DFT results

At the r2SCAN+rVV10 level, wurtzite GaN with Mg on 16.7% of the cation sites and Nb on 8.33% of the cation sites (stress-free, one quasi-random Ga36Mg8Nb4N48 cell) (remark: not checked against measurements) shows a static dielectric tensor component ε_11 = ε_22 at constant strain (3 ∥ c) of 10.43 and a κ_33 (static, fixed strain) of 11.77.